{"formula": "monoclinic HfO2", "sg": "P21/c", "case": "La on Hf's site next to Nb on Hf's site, charge +2, spin 1, about C1 symmetry, nucleus: La with 7 O at 2.31 to 2.43 Å, part of the defect, 4.3 Å from the atom with the most spin", "xc": "DD-PBE0 on HSE06 geometries", "net spin on the atom (in its Voronoi cell) [electrons]": 0.026}
{"formula": "4H-carborundum", "case": "Be_C defect, 4H polytype, charge +3, spin 1/2, on the quasi-cubic site of C, about C1 symmetry, nucleus: Si with 3 C at 1.82 to 1.89 Å and 1 Be at 2.24 Å, 3.4 Å from the atom with the most spin", "xc": "PBEsol on HSE06 geometries", "net spin on the atom (in its Voronoi cell) [electrons]": 0.160}
{"formula": "monoclinic ZrO2", "sg": "P21/c", "case": "Cl on O's site next to Nb on Zr's site, charge 0, spin 1, on the O site with 3 Zr at a mean 2.09 Å, about C1 symmetry, nucleus: Nb with 6 O at 2.11 to 2.24 Å and 1 Cl at 2.36 Å, part of the defect and with the most spin", "xc": "r2SCAN on HSE06 geometries", "net spin on the atom (in its Voronoi cell) [electrons]": 1.368}
{"formula": "ordered Hf0.5Zr0.5O2", "sg": "Pc", "case": "Si_Hf–Si_Hf complex, polar orthorhombic phase, Hf and Zr in alternate (001) planes, charge -1, spin 1/2, about C1 symmetry, nucleus: Si with 4 O at 1.66 to 1.70 Å, part of the defect, 3.55 Å from the atom with the most spin", "xc": "DFT-HSE06", "remark": "this charge is never the stable one", "net spin on the atom (in its Voronoi cell) [electrons]": 0.001}